DFT results

- InTe (space group P63/mmc): r2SCAN+rVV10 real part of the dielectric function at 633 nm 10, ε_2 at 633 nm 8.0
- Co2PdTe3 (space group #11): r2SCAN+rVV10 saturation magnetisation μ_0M_s 0.008 T, spin polarisation P(E_F) 14 %
- Hf4C2TeSe (space group #187): r²SCAN heat of formation -1.12 eV/atom
- Sc2SnP (space group #63): r²SCAN N(E_F) including spin-orbit coupling 0.38 per eV per atom
- La5Zr2S12 (space group #12): r2SCAN+rVV10 average Bader volume per La atom 21.4 Å³, average Bader volume per Zr atom 12.1 Å³, average Bader volume per S atom 30.8 Å³
- RbCaUCl6 (space group P-31c): r2SCAN+U rubidium electric field gradient (V_zz) -0.175 ×10²¹ V/m², electric field gradient asymmetry η at the rubidium nucleus 0.00, Rb quadrupolar coupling magnitude 0.566 MHz, highest ν_NQR(Rb) 0.283 MHz, calcium electric field gradient (V_zz) 0.193 ×10²¹ V/m², electric field gradient asymmetry η at the calcium nucleus 0.00
- LaAu2In2 (space group #129): r²SCAN calculated band-gap energy 0.00 eV
- Sr2AgRuO6 (space group #146): r²SCAN shear modulus of elasticity 31.1 GPa, Young's modulus 84.7 GPa, lateral contraction ratio ν 0.36, density 6.03 g/cc, K 99.7 GPa, universal anisotropy factor A_U 0.43
- BiMnIn2S6 (space group P21/m): r2SCAN+rVV10 bulk modulus 36 GPa
- MgPt5Te (space group #123): r²SCAN L* value 87, CIE a* -3, CIELAB b* 6, CIELAB chroma C* 7
- TiCo2Cu (space group P4/mmm): r²SCAN (remark: metallic, and in good metals electrons carry most of the heat) B/G 1.82, longitudinal elastic wave velocity (v_l) 6.31 km/s, transverse acoustic velocity 3.55 km/s, average speed of sound 3.95 km/s, Debye temperature T_D 519 K, minimum lattice thermal conductivity κ_min 1.5 W/mK
- Sr6Au5Sb (space group Immm): r²SCAN absorption cross section per unit volume of a small sphere in water from 400 to 700 nm 30 μm²/μm³, absorption cross section per unit volume of a small sphere in water from 700 to 1350 nm 9.6 μm²/μm³